| compound | space group | case | method | remark | result |
|---|---|---|---|---|---|
| fluorite-type PtSn2 | - | (311)-oriented surface, 9.7 Å thick film | PET-OMAD-S (machine-learned potential) | - | surface formation energy 0.88 J/m^2 |
| Mo7CrN8 | P3m1 | - | r2SCAN | - | mean density of states in a window of roughly ±0.4 eV centred on E_F 0.389 states/eV per atom |
| Ge2Si5C | Amm2 | neutral silicon-site vacancy (V_Si) (site 3 of 4), 32-atom cell, chemical potentials of the pure elements | MACE-MPA-0 (machine-learned potential) | - | formation energy 1.20 eV |
| Zr3CP | Cmcm | - | r²SCAN-L | doubtful: it includes the strain energy of another functional's geometry | formation enthalpy -1.13 eV/atom |
| Cs2Li3I5 | C2/m | iodine-site tellurium (Te_I) (3-fold site), 20% Te-doped | HSE06 | - | lattice constant a 16.55 Å; lattice parameter b 4.880 Å; c 10.55 Å; average distance from the impurity site to the 3 nearest atoms 2.823 Å; per-atom volume change ΔV/V_0 -0.283 % |
| K2TlVSe4 | I-42m | (001)-oriented surface, 19.1 Å thick film | r2SCAN | - | IP 5.57 eV |
| FrPbCO3F | P-6m2 | neutral interstitial fluorine (F_i), 28-atom cell, chemical potentials of the pure elements | HSE06 | doubtful: it includes the strain energy of another functional's geometry | formation energy 0.13 eV |
| Ba2Cd | I4/mmm | (110)-oriented surface, 17.8 Å thick film | r2SCAN | - | nearest-neighbor distance averaged over all atoms 3.543 Å; z_max − z_min of the slab's atomic positions 15.14 Å; separation of the closest pair of atoms 3.501 Å |
| Nb3CrFe8 | Cm | iron-site ruthenium (Ru_Fe) (site 1 of 4), 1 of 24 replaced | r2SCAN | doubtful: the cells may be in different spin or electronic states, so their differences needn't come from the stated change | mean density of states in a window of roughly ±0.4 eV centred on E_F 0.961 states/eV per atom; spin polarization near the Fermi level 3.34 %; total magnetic moment per cell 5.093 μB; max. atomic spin moment m_s 3.356 μB |
| Au3In3Sb | R-3 | indium-site cadmium (Cd_In), 1 of 12 replaced | r2SCAN | doubtful: it includes the strain energy of another functional's geometry | substitution energy E_sub 0.07 eV |
| Au8ZnAl2 | P-1 | (001) surface, 19.8 Å film | PBEsol | - | nearest-neighbor distance averaged over all atoms 2.605 Å; z_max − z_min of the slab's atomic positions 17.77 Å; separation of the closest pair of atoms 2.518 Å |
| δ-Pd2Al3 | - | - | PBEsol | - | volume 15.8 Å³ per atom |
| L12 CrPt3 | Pm-3m | Ag substituting for Cr, 1 in 8 | HSE06 | doubtful | total magnetic moment per cell 23.34 μB |
| CsAlSe2 | Ama2 | (110)-oriented surface, 13.8 Å thick film | PET-MAD-S 1.6+D3(BJ) (machine-learned potential) | - | surface formation energy 0.52 J/m^2 |
| Cu2CdSiSe4 | Pmn21 | Hg substituting for Cd, 1 in 4 | PBEsol | - | computed widest band gap in the vicinity of the Fermi level 0.265 eV; computed electronic gap between occupied and empty levels 0.265 eV |
| Ba5CaMg4 | P4/mmm | (101)-oriented surface, 16.7 Å thick film | r2SCAN | - | surface formation energy 0.51 J/m^2 |